DFT results

LiHg3 (space group P63/mmc) / r²SCAN / density 11.75 g/cm³ / energy above competing phases -5 meV/atom / cohesive energy 0.95 eV/atom / states at Fermi level 0.30 per eV per atom
lutetium platinum silicide LuPt₂Si (space group No. 62) / r²SCAN / density 14.63 g/cm³ / energy above competing phases -13 meV/atom / cohesive energy 6.33 eV/atom / states at Fermi level 0.34 per eV per atom
cesium silver yttrium chloride Cs₂AgYCl₆ (space group No. 225) / r²SCAN+rVV10 / density 3.74 g/cm³ / energy above competing phases -17 meV/atom / cohesive energy 3.93 eV/atom
yttrium silver selenide YAgSe₂ (space group No. 160) / r²SCAN / density 5.52 g/cm³ / energy above competing phases 32 meV/atom / cohesive energy 4.41 eV/atom; vs measured: YAgSe2 (orthorhombic, AgErSe2 type, P212121): density = 5.79 g/cm³ (X-ray density)
L10 TiAl / GGA-PBEsol / density 3.94 g/cm³ / states at Fermi level 0.90 per eV per atom; vs measured: TiAl (L1_0, P4/mmm): density = 3.89 g/cm³
yttrium copper selenide YCuSe₂ (space group No. 156) / r²SCAN / density 5.58 g/cm³ / energy above competing phases 12 meV/atom / cohesive energy 4.69 eV/atom; vs measured: YCuSe2 (trigonal, P-3): density = 5.57 g/cm³ (X-ray)
rubidium copper tantalum telluride RbCu₂TaTe₄ (space group No. 40) / r²SCAN+rVV10 / density 6.08 g/cm³ / energy above competing phases -5 meV/atom / cohesive energy 3.96 eV/atom
cesium lithium yttrium iodide Cs₂LiYI₆ (space group No. 225) / r²SCAN+rVV10 / density 4.47 g/cm³ / energy above competing phases 1 meV/atom / cohesive energy 3.30 eV/atom
potassium silver telluride KAgTe (space group No. 194) / r²SCAN+rVV10 / density 4.95 g/cm³ / energy above competing phases -32 meV/atom / cohesive energy 2.94 eV/atom
KLiTe (space group P4/nmm) / r²SCAN / density 3.20 g/cm³ / energy above competing phases -57 meV/atom / cohesive energy 2.83 eV/atom
potassium lithium oxide KLiO (space group No. 129) / r²SCAN / density 2.65 g/cm³ / energy above competing phases 18 meV/atom / cohesive energy 3.31 eV/atom
potassium gallium germanide KGaGe (space group No. 194) / r²SCAN+rVV10 / density 3.67 g/cm³ / energy above competing phases -38 meV/atom / cohesive energy 2.96 eV/atom